Computed values

| Formula | Functional | Remark | Em of the substitutional Cl–Cu vacancy pair along [1-10] [eV] | Em of the substitutional Cl–Cu vacancy pair along [11-4] [eV] | Cl interstitial/interstitialcy migration energy, [11-4] direction [eV] |
|---|---|---|---|---|---|
| Cl diffusion along the Σ9 (221)[1-10] STGB in fcc Cu | r2SCAN meta-GGA | this method missed its lab check | 0.64 | 0.72 | 0.62 |